Ta(NtBu)(NEt2)3 adsorbed on hydroxylated β-Ga2O3(010), with 5.8 terminal OH and 5.8 bridging OH per nm², coverage 0.49 per nm², intact by RPBE-D3//r²SCAN+rVV10 (remark: not checked against measurements; at best metastable, as a reacted form is lower in r2SCAN+rVV10) -> adsorption energy (negative if bound) -1.09 eV
zinc-blende GaP (F-43m), Li on Ga's site, net spin 1 μB at charge -1 and 0 μB at charge -2 by r²SCAN + one-dimensional multiphonon theory with HSE06 coupling (remark: depends on the cell's size; from an extrapolated curve; other routes probably dominate; such values missed their lab check badly, and real capture can be far faster) -> direct multiphonon capture cross-section at 300 K (hole capture at charge -2) 6.7e-16 cm²
an O vacancy near the interface of amorphous SiO2 on β-Ga2O3(-201), 0.9 Å into the β-Ga2O3 from interface 2, total charge +1, reaction: H in the O vacancy → the vacancy + H on a nearby anion by HISS + transition-state theory with a kT/h prefactor (remark: one path at one site in one model; not checked against measurements) -> log10 of the zero-point-corrected forward rate per second (at 125 °C) -8.7, log10 of the zero-point-corrected forward rate per second (at 400 °C) 0.4
corundum (aluminum(III) oxide), defect pair of Al-site Ca and Al-site Ge, charge +1, spin 1/2, about C1 symmetry, nucleus: Ca with 6 O at 2.06 to 2.37 Å, part of the defect, 4.08 Å from the atom with the most spin by hybrid DFT (HSE06) (remark: the isotropic part lacks core polarization) -> isotropic ⁴³Ca hyperfine coupling a -12.2 MHz, axial ⁴³Ca hyperfine coupling b (A∥ = a + 2b) -3.52 MHz
amorphous In-Ga oxide (In:Ga = 2:1), 13 O atoms (those within 4 Å of the defect) at an O vacancy holding one H (charge +1; as H on metal; the missing O was bonded to 2 In and 1 Ga; nearest metals Ga at 1.9 Å, In at 2.1 Å, In at 2.7 Å, In at 3.3 Å and In at 3.5 Å) by DFT (r2SCAN) (remark: not checked against measurements; a learned potential made the glass; without the cell's charged background, about 0.2 eV higher per unit of positive charge) -> mean initial-state O 1s binding-energy shift (relative to the same atoms without the defect) 0.15 eV
a-Ga-Zn-O (cation ratio Ga:Zn = 1:5), O atom (neighbours Zn at 1.80 Å (which has 3 O), Ga at 1.91 Å (4 O), Zn at 2.08 Å (4 O); 2.21 Å from the defect) at an O vacancy (charge +2; the missing O was bonded to 1 Ga and 3 Zn; nearest metals Ga at 2.0 Å, Zn at 2.1 Å, Zn at 2.6 Å, Zn at 2.7 Å and Ga at 3.2 Å), 1 eV broadening, energy scale calibrated to ZnO's measured peak by LAK with a full core hole on r²SCAN geometries (remark: not checked against measurements; a learned potential made the glass) -> peak cross-section of the O K-edge absorption (1st of 4 peaks) 1.04 Mb, peak cross-section of the O K-edge absorption (2nd of 4 peaks) 0.91 Mb, peak cross-section of the O K-edge absorption (3rd of 4 peaks) 0.49 Mb, peak cross-section of the O K-edge absorption (4th of 4 peaks) 0.60 Mb
Si2ON2 (Cmc21), interstitial Ni by DD-RSH-CAM (remark: a lower state may be missing; a charge may not be stable; a further charge may be stable; the carriers may be the host's own; this method missed its lab check) -> lowest stable charge -4 e
reaction Ru(C6H6)(chd)* → Ru(cyclo[CCHCHCHCHCH])(chd)* + H* on Al-terminated RuAl(100) precovered with 4.3 C2H5 per nm², 1.61 nm² cell, chd: 1,3-cyclohexadiene by r²SCAN+rVV10//rev-vdW-DF2 (remark: the same calculation in rev-vdW-DF2 missed its lab check on clean surfaces' barriers; the barrier may be too high, as the path starts above the reactants' lowest state; the barrier may be too low, as DFT didn't follow the whole path) -> activation barrier from the adsorbed reactant 1.69 eV, energy of the transition state relative to the gas-phase reactant 1.04 eV, energy of the transition state less that on the clean surface, both relative to the gas 0.85 eV
non-crystalline La2Si2O7, reaction La-O + NH3 → La-NH2 + H-O of one molecule with one La-O bond, lowest found in a search over such bonds by r²SCAN+rVV10 (remark: barely checked against measurements; a learned potential made the glass; probably about 0.2 eV too low, to judge by coupled cluster on molecules; the search is unsure in glasses with a metal; the attacked bond doesn't fully break) -> transition-state energy (relative to the free gas and the empty glass) -0.10 eV
reaction SiH3N(CH3)2* → N(CH3)2* + SiH3* on Si-terminated CoSi2(111) precovered with 3.6 N(CH3)2 per nm², 1.12 nm² cell by harmonic transition-state theory on RPBE//rev-vdW-DF2 (remark: the barrier may be too high, as the path starts above the reactants' lowest state; the layer rearranges into a higher form than its reference, and a lower one may exist; the path may rise further; a lower path may have been missed; only an estimate, as no saddle converged; may be too fast, as any rise to the separated fragments isn't counted) -> log10 of the reaction probability per collision from the gas (300 °C, if the layer doesn't block it) -30.8
interstitial Fe in a-SiN:H with 20 at.% H, charge 0, mean over cells' lowest sites by DFT (r2SCAN) (remark: not checked against measurements; the glass is a bond-switching model; the glass settled further in some cells; the guest binds to a flaw of the glass in some cells) -> solution energy (against bulk Fe) 1.40 eV, solution energy (against a free Fe atom) -3.22 eV
hydrogenated amorphous silicon carbide (SiC:H) with 42% H (modelled as Si40C44H60), reaction Si-H + HBr → Si-Br + H2 of one molecule with one Si-H bond, mean over 3 typical bonds by r²SCAN+rVV10 (remark: barely checked against measurements; the glass is a bond-switching model; probably about 0.2 eV too low, to judge by coupled cluster on molecules; a higher saddle may lie on the way; at some sites it includes a lasting rearrangement of the glass) -> transition-state energy (relative to the free gas and the empty glass) 1.66 eV